* Mn2NbGa (P4/mmm): r²SCAN main component Vzz of the EFG tensor at Mn -2.94 ×10²¹ V/m², η of the EFG at Mn 0.08, magnitude of CQ(Mn) 23.5 MHz, highest NQR transition frequency for Mn 7.03 MHz, main component Vzz of the EFG tensor at Nb -4.74 ×10²¹ V/m², η of the EFG at Nb 0.00
* Li2Cu5Si4O14 (P-1): r2SCAN+U closest Si–O contact distance 1.60 Å, closest Cu–O contact distance 1.88 Å, closest Li–O contact distance 1.95 Å
* Ti3SbS8 (R-3m): r2SCAN+rVV10 D(EF) 0.26 per eV per atom
* MgHfO3 (Pnma): r2SCAN shifted to the HSE06 gap absorption threshold for vertical transitions at α = 1 μm⁻¹ 6.18 eV, calculated onset–gap separation (E_onset − E_gap) 0.09 eV, absorption threshold for vertical transitions at α = 10 μm⁻¹ 6.50 eV, direct-transition absorption coefficient α(589 nm) 0.00 per μm, ideal PCE at 0.5 μm absorber thickness (direct transitions only) 0.0 %